First-principles data

## NO* → N* + O* on the Si-terminated IrSi(011) surface (b < a < c setting)
harmonic transition-state theory on rev-vdW-DF2 results
remark: this method missed its lab check on barriers
log10 k_fwd (s⁻¹) at 200 °C: 8.9
log10 k_fwd (s⁻¹) at 300 °C: 9.7
log10 k_fwd (s⁻¹) at 400 °C: 10.2
log10 of the backward rate constant in site⁻¹ s⁻¹ at 300 °C and unit coverages: 1.7